Computed values

With r2SCAN + T-matrix and Boltzmann transport, we obtain for F at an interstitial site in cubic diamond (C) (defect charge -1, concentration 1e20 cm⁻³, carrier-phonon scattering not included) (remark: this method missed its lab check on dopants that give free carriers; rough, as an atom is too loosely held to be harmonic) a mean defect-induced phonon scattering rate at 4 THz of 0.98 ns⁻¹, a mean defect-induced phonon scattering rate at 6 THz of 0.94 ns⁻¹, a mean defect-induced phonon scattering rate at 8 THz of 2.3 ns⁻¹, a mean defect-induced phonon scattering rate at 12 THz of 13 ns⁻¹, a mean defect-induced phonon scattering rate at 16 THz of 84 ns⁻¹ and a mean defect-induced phonon scattering rate at 24 THz of 110 ns⁻¹. With RPBE, we obtain for H at an interstitial site in Si2 Ti1 (Cmcm) (remark: not checked against measurements) a defect formation energy relative to the lowest-energy H site at the Si-rich limit where a native defect becomes spontaneous of 0.37 eV. With r²SCAN, we obtain for an O atom (bonded to 4 Ga; 3.88 Å from the defect) at an O vacancy holding two H (charge 0; as two H on metals; the missing O was bonded to 3 Ga; nearest metals Ga at 1.8 Å, Ga at 2.1 Å, Ga at 2.2 Å, Ga at 3.1 Å and Zn at 3.4 Å) in amorphous Ga-Zn mixed oxide with a molar Ga-to-Zn ratio of 5:1 (remark: not checked against measurements; a learned potential made the glass; with the core hole its sign may differ) an O 1s binding energy shift without final-state effects, relative to the O average in the defect-free film of 0.57 eV and an initial-state contribution to the O 1s binding energy shift, referenced to the same atom with no defect present of 0.14 eV. Calculations on the Mg-Sr pair (Mg(Hf)–Sr(Hf)) in Hf1 O4 Zr1 (Pc) (polar orthorhombic phase, Hf and Zr in alternate (001) planes, charge -1, spin 1/2, about C1 symmetry, nucleus: Zr with 7 O at 2.04 to 2.50 Å, 3.46 Å from the atom with the most spin) with HSE06 (remark: this charge is never the stable one; the isotropic part is numerically unsure by about 3 MHz; the isotropic part lacks core polarization) yield a ⁹¹Zr principal hyperfine coupling constant of smallest magnitude of 3.87 MHz, an intermediate-magnitude principal value of the ⁹¹Zr hyperfine tensor of 5.27 MHz and a ⁹¹Zr hyperfine interaction tensor eigenvalue of greatest magnitude of 5.72 MHz.